Y2ScInN4 in P4/mmm, +3% biaxial strain in the (001) plane; HSEsol; calculated minimum direct band gap 0.395 eV
Ga$_{3}$PAs$_{2}$ in #119, +2.4% biaxial strain in the (001) plane; PBEsol; calculated minimum direct band gap 0.502 eV
Cd4Mg2TeSSe4 in C2/m; HSE06; calculated minimum direct band gap 0.421 eV
K$_{2}$TlPO$_{4}$ in #121; HSEsol; calculated minimum direct band gap 4.829 eV; directionally averaged hole effective mass (harmonic mean) 1.371 m0
KMgVO4 in Cmcm; HSE06; calculated minimum direct band gap 5.101 eV
GeF$_{4}$ in #217; vdW-DF3-opt1; calculated minimum direct band gap 5.446 eV
Al$_{2}$B$_{3}$N$_{5}$ in #160; HSE06; calculated minimum direct band gap 5.190 eV
In$_{4}$AlP$_{4}$Sb in #160; HSE06; calculated minimum direct band gap 0.931 eV
In$_{4}$Ga$_{3}$P$_{7}$ in #160, on the lattice of In4Ga3As7; HSE06; calculated minimum direct band gap 0.874 eV
LaYTl$_{2}$S$_{4}$ in #10; HSE06; calculated minimum direct band gap 2.602 eV
ClF in #14, at 3 GPa; DD-r²SCANH; calculated minimum direct band gap 5.706 eV
AlB$_{3}$N$_{4}$ in #215, +3% uniaxial strain along [111], other dimensions held; CAM-B3LYP; calculated minimum direct band gap 8.270 eV